Simulation summary

Crystal, System, Method, Remark, q_stable at E_F = E_VBM of monoclinic ZrO₂ [e], Stable charge state for a Fermi level at the conduction band bottom of monoclinic ZrO₂ [e]
interstitial H near the interface of monoclinic ZrO2(001) on amorphous SiO2, "0.4 Å into the amorphous SiO2 from interface 1, bonded to 1 O at charge +1, bonded to 2 Zr at charge -1", TASK, one site in one model; shallow levels aren't counted; its depth differs with its charge, 1, -1